Simulation summary

Compound & Case & Functional & Remark & Result \\
\hline
bare Pt(111) & reaction Mo(MeCp)(CO)2(NO) → Mo(MeCp)(CO)2* + NO* (Mo(MeCp)(CO)2(NO) = dicarbonyl(methylcyclopentadienyl)(nitrosyl)molybdenum), 1.07 nm² cell & rev-vdW-DF2//r2SCAN+rVV10 & not checked against measurements; its electronic state is in doubt & reaction energy (from the separated reactants to the adsorbed products) -3.09 eV \\
hydrogen transfer from adsorbed (CH$_3$)$_3$CNH to the N-terminated ε-TaN(10-11) surface to form adsorbed (CH$_3$)$_3$CN & - & rev-vdW-DF2 & not checked against measurements & reaction energy (each species adsorbed separately) -0.91 eV \\
elementary step CH$_2$C(O)CHC(C)O* + * → CHC(O)CHC(C)O* + H* on Rh(211) & - & optB88-vdW//rev-vdW-DF2 & not checked against measurements & reaction energy (each species adsorbed separately) 0.29 eV \\
amorphous organosilicate dielectric (SiCOH) averaging 0.67 methyl groups per silicon atom (simulated as Si$_{27}$C$_{18}$O$_{45}$H$_{54}$) & reaction Si-CH3 + HBr → Si-Br + CH4 of one molecule with one Si-CH3 bond, at one 1.85 Å bond picked as typical, with the attacked Si bonded to 3 O and 1 C, and the leaving C to 3 H and 1 Si at angles of 108°, 112° and 113° to the bond & r2SCAN on r2SCAN+rVV10 geometries & the same calculation in r2SCAN+rVV10 missed its lab check on reaction energies; the glass is a bond-switching model & reaction energy (from the free gas and the empty glass, with the by-product removed to the gas, negative if favourable) -0.97 eV \\